First-principles data

HfPt2O6 in P-31m, (10-11) surface, 12.5 Å film by hybrid DFT (HSE06) => ionization energy 7.09 eV
In4AlN2As3 in R3m, (11-20) surface, 5.9 Å film by r2SCAN+rVV10 => ionization energy 5.14 eV
Mg2SeTe in No. 123, (110)-oriented surface, 14.3 Å film by hybrid DFT (HSE06) => ionization energy 5.61 eV
K2NaNbSe4 in No. 121, (100)-oriented surface, 12.0 Å film by HISS => ionization energy 6.45 eV
AgCl, (001) film, about 8 Å thick, with Na for the outermost Ag by DFT (r2SCAN) => ionization energy 5.07 eV
Sc2S2Te in No. 71, (010)-oriented surface, 12.6 Å film by DFT (r2SCAN) => ionization energy 5.59 eV
NaAlSe2 in No. 12, (001)-oriented surface, 16.9 Å film by TM => ionization energy 6.27 eV
InGeS3, neutral Ge-on-S antisite (site 3 of 3) in a sheet, 30-atom cell by r2SCAN+D3(BJ)-ATM (remark: doubtful) => ionization energy 5.49 eV
Pb2Sn2SeTe3 in No. 12, (100)-oriented surface, 21.8 Å film by BEEF-vdW => ionization energy 4.90 eV
CdAt2, freestanding sheet by TPSS => ionization energy 5.85 eV
KRhTe2 in R3m, (11-20) surface, 6.1 Å film by DFT (r2SCAN) => ionization energy 3.52 eV
TiNiGe, thin film exposing the (110) face, about 8 Å thick (on the ordered crystal's own axes) by optB88-vdW => ionization energy 3.97 eV
Na3ScF6 in No. 14, (001)-oriented surface, 8.1 Å film by DFT-LDA => ionization energy 7.57 eV
Rb2AgNbS4 in No. 70, (010)-oriented surface, 16.9 Å film by DFT (r2SCAN) => ionization energy 5.04 eV
KLiS in No. 129, (100)-oriented surface, 4.3 Å film by HISS => ionization energy 3.93 eV
InAl3As3Sb in R3m, (11-20) surface, 8.4 Å film by SCAN+rVV10 => ionization energy 5.30 eV
Fr2NaInF6 in No. 225, (110)-oriented surface, 9.5 Å film by HISS => ionization energy 9.72 eV
LaVO4 in No. 88, (001)-oriented surface, 14.8 Å film by DFT (r2SCAN) => ionization energy 7.07 eV
InSiTe3 in No. 162, freestanding sheet, 1 layer by PBEsol+D3(BJ) => ionization energy 5.10 eV
CdZn2S3 in No. 160, (11-20)-oriented surface, 5.8 Å film by DFT (r2SCAN) => ionization energy 6.33 eV
KLuO2 in No. 194, (11-20)-oriented surface, 5.0 Å film by hybrid DFT (HSE06) => ionization energy 3.75 eV
LuBiO4 in P2/c, (001) surface, 10.8 Å film by hybrid DFT (HSE06) => ionization energy 8.46 eV
H2Cd2O3, freestanding sheet by r2SCAN+D4 => ionization energy 4.00 eV
Pb4SSeTe2 in No. 8, (010)-oriented surface, 11.0 Å film by hybrid DFT (HSE06) => ionization energy 4.88 eV
Cs2Li3I5 in No. 12, (010)-oriented surface, 4.7 Å film by HSE03+SOC => ionization energy 6.43 eV
Al2AsSb in No. 26, (010)-oriented surface, 21.7 Å film by DFT-LDA => ionization energy 5.00 eV
NiWO4 in P2/c, (010) surface, 11.2 Å film by vdW-DF (remark: not the ground state) => ionization energy 7.46 eV
NbN in I41md, (110) surface, 5.1 Å film by DFT (r2SCAN) => ionization energy 2.96 eV
In3AsSSe2 in No. 31, (100)-oriented surface, 10.3 Å film by hybrid DFT (HSE06) => ionization energy 6.02 eV
YO2 in C2/m, (010) surface, 3.7 Å film by DFT (r2SCAN) => ionization energy 4.86 eV
KAcSeTe in No. 160, (11-20)-oriented surface, 4.6 Å film by DFT (PBEsol) => ionization energy 4.79 eV
SrZn2F6 in No. 162, (11-20)-oriented surface, 5.3 Å film by optB88-vdW => ionization energy 8.31 eV